Calculated properties

1. BiSbSeTe₂ (R3m, rhombohedral), isolated sheet, 2-layer stack: PBE+D3(BJ) mh* (harmonic average over directions) 0.274 mₑ
2. HfZrAl (Ima2, orthorhombic), neutral Zr-site vacancy (V_Zr), calculated in a cell of 24 atoms: DFT (LDA) mean outward NN displacement Δr around the defect -0.087 angstrom, maximum atomic displacement in the host lattice 1.550 angstrom